Calculated properties

| formula | system | theory | remark | result |
|---|---|---|---|---|
| the aqueous cleavage of the Si-O bond of Si(OSiH3)F2-OSiH3 (a cluster model of SiO2) by H3PO4 | 6 further explicit waters, etchant at 1 mol/L, associative path | LC-ωPBE-D3(BJ)/SMD//B3LYP-D4 | this method missed its lab check | Gibbs energy of activation at 25 °C taken as the largest increase from the reactants or any preceding minimum 67.5 kJ mol⁻¹; common logarithm of the transition-state theory (TST) rate per bond per second in 1 molar etchant at 25 °C 1.0 |
| reaction Ir(cod)(Cp)* + O* → Ir(cyclo[CCHCHCHCH])(cod)* + OH* on Ir(211) precovered with 7.7 O per nm² | 1.82 nm² cell, cod: 1,5-cyclooctadiene | rev-vdW-DF2 | this method missed its lab check on clean surfaces' barriers; the barrier may be too low, as DFT didn't follow the whole path | activation energy relative to the separately adsorbed reactants 0.73 eV |
| monoclinic (P21/c) HfO2 with Sc on 12.5% of the cation sites and Mo on 6.25% of the cation sites | stress-free, one quasi-random Hf26Sc4Mo2O64 cell | PBEsol | not checked against measurements | shortest cell edge in the pseudocubic setting 5.078 angstrom; intermediate pseudo-cubic cell parameter 5.162 angstrom; long-axis lattice parameter of the pseudocubic cell 5.249 angstrom |
| (110) facet of ZnF₂ | reaction Zn* + en(g) → Zn(en)* (en = ethylenediamine) at a top Zn atom (originally bonded to 5 F), 1.65 nm² cell | r²SCAN+rVV10 | not checked against measurements | ΔE_rxn for the ligand-uptake step -3.09 eV |